Calculated properties

At the r2SCAN with a full core hole level, an O atom (of a hydroxyl; neighbours Zn at 2.05 Å (which has 4 O), Ga at 2.06 Å (5 O), In at 2.59 Å (6 O); H at 0.976 Å; 0.98 Å from the defect) at interstitial H (charge +1; as a hydroxyl; nearest metals Ga at 2.4 Å, Zn at 2.5 Å, Zn at 2.6 Å, In at 2.9 Å and Zn at 2.9 Å) in amorphous InGaZnO₄ generated with a cooling rate of 270 K/ps (1 eV broadening, energy scale calibrated to ZnO's measured peak) (remark: not checked against measurements; a learned potential made the glass; includes a lasting rearrangement of the glass) shows a X-ray absorption cross-section σ at O K-edge peak 1 of 2 of 1.46 Mb and an absolute height of the 2nd of 2 peaks in the oxygen K-edge absorption spectrum of 0.53 Mb.